Q: What does DFT-r2SCAN give for InBa2O3Cl (space group P4/nmm)?
A: The electronic permittivity is 3.82, the ionic permittivity is 15.3, the refractive index is 1.95, the birefringence is 0.022, the reflectance below the gap is 0.104 and the electronic polarisability is 15.7 Å³ per formula unit.

Q: What does r2SCAN+rVV10 give for HI (space group C2/c)?
A: The highest phonon frequency is 2066 cm-1, the highest longitudinal phonon frequency at gamma is 2065 cm-1, the mean phonon frequency is 471 cm-1, the Debye temperature of the mean phonon frequency is 903 K, the widest phonon gap is 1518 cm-1 and the zero point energy is 87.5 meV/atom.
Measurements on HI (phase not stated) find a Debye temperature of 73 K (calorimetric, from low-temperature heat capacity).